First-principles data

## Sc$_{4}$CoIr$_{2}$ [R-3m, rhombohedral]
DFT (r2SCAN) results
plasma energy: 2.53 eV
RMS Fermi velocity: 2.90 ×10⁵ m/s
resistivity–mean free path product (ρλ): 24.7 ×10⁻¹⁶ Ω m²
smallest principal plasma frequency: 2.52 eV
largest intraband plasma frequency: 2.54 eV
ρλ product along the best axis: 23.9 ×10⁻¹⁶ Ω m²

## Hf$_{2}$CoAl$_{8}$ [P4/mmm, tetragonal]
DFT (r2SCAN) results
plasma energy: 4.46 eV
RMS Fermi velocity: 6.20 ×10⁵ m/s
resistivity–mean free path product (ρλ): 17.0 ×10⁻¹⁶ Ω m²
smallest principal plasma frequency: 2.25 eV
largest intraband plasma frequency: 5.23 eV
ρλ product along the best axis: 12.7 ×10⁻¹⁶ Ω m²

## LaTh3Bi4 [Cmmm]
r²SCAN+rVV10 results
plasma energy: 3.91 eV
RMS Fermi velocity: 5.54 ×10⁵ m/s
resistivity–mean free path product (ρλ): 18.5 ×10⁻¹⁶ Ω m²
smallest principal plasma frequency: 3.88 eV
largest intraband plasma frequency: 3.95 eV
ρλ product along the best axis: 18.0 ×10⁻¹⁶ Ω m²

## ScNiRuSi$_{2}$ [I-4m2, tetragonal]
DFT (r2SCAN) results
plasma energy: 4.23 eV
RMS Fermi velocity: 4.47 ×10⁵ m/s
resistivity–mean free path product (ρλ): 14.0 ×10⁻¹⁶ Ω m²
smallest principal plasma frequency: 3.72 eV
largest intraband plasma frequency: 5.10 eV
ρλ product along the best axis: 10.6 ×10⁻¹⁶ Ω m²

## FeIr$_{2}$ [Cm, monoclinic]
DFT (r2SCAN) results
plasma energy: 4.22 eV
RMS Fermi velocity: 3.55 ×10⁵ m/s
resistivity–mean free path product (ρλ): 11.5 ×10⁻¹⁶ Ω m²
smallest principal plasma frequency: 2.47 eV
largest intraband plasma frequency: 5.82 eV
ρλ product along the best axis: 6.76 ×10⁻¹⁶ Ω m²

## V2Co2Au [P4/mbm]
DFT (r2SCAN) results
plasma energy: 2.81 eV
RMS Fermi velocity: 2.21 ×10⁵ m/s
resistivity–mean free path product (ρλ): 14.9 ×10⁻¹⁶ Ω m²
smallest principal plasma frequency: 2.30 eV
largest intraband plasma frequency: 3.62 eV
ρλ product along the best axis: 9.51 ×10⁻¹⁶ Ω m²

## Th$_{2}$CoNiSi$_{4}$ [Amm2, orthorhombic]
DFT (r2SCAN) results
plasma energy: 3.29 eV
RMS Fermi velocity: 4.85 ×10⁵ m/s
resistivity–mean free path product (ρλ): 23.4 ×10⁻¹⁶ Ω m²
smallest principal plasma frequency: 3.00 eV
largest intraband plasma frequency: 3.45 eV
ρλ product along the best axis: 21.9 ×10⁻¹⁶ Ω m²

## Ti$_{3}$V$_{2}$Al$_{3}$ [Immm, orthorhombic]
DFT (r2SCAN) results
plasma energy: 1.93 eV
RMS Fermi velocity: 1.91 ×10⁵ m/s
resistivity–mean free path product (ρλ): 31.2 ×10⁻¹⁶ Ω m²
smallest principal plasma frequency: 1.12 eV
largest intraband plasma frequency: 2.46 eV
ρλ product along the best axis: 19.8 ×10⁻¹⁶ Ω m²